Calculated properties

* bare monoclinic HfO2(-111), surface Hf atom (bonded to 6 O, and to N of the adsorbate; 0.8 Å below the adsorbate-free surface's top heavy atom; one of 2 alike) beside intact adsorbed ZrCp(NMe2)3, coverage 0.76 per nm²: HSE06 ΔSCF on r²SCAN+rVV10 geometries (remark: its lab check passed, but had no case like this; its calibration, in a metal, may not carry over; less sure for a transition metal in a compound) core-level Hf 4f7/2 binding energy (from the vacuum level of the adsorbate-free surface, calibrated to one measured line) 21.31 eV